First-principles data

According to rigid-ion Morse (force field), trigonal MgZnO₂ (P3m1) (biaxially strained by +1% in the (0001) plane) has an energy relative to the unstrained cell of 1.022 meV/atom and a mean in-plane stress, positive in tension of 1.340 GPa.
According to SevenNet-l3i5 (machine-learned potential), orthorhombic TiV₂NbO₈ (Pmmm) (ε_[100] = -1.6%, uniaxial) has an energy relative to the unstrained cell of 2.114 meV/atom and a uniaxial stress, positive in tension of -3.784 GPa.